HfZrSi2 (Pmc21)
functional: LAK
remark: doubtful: it includes the strain energy of another functional's geometry
enthalpy of mixing ΔH_mix from the Pnma end members HfSi and ZrSi: 2.008 meV/atom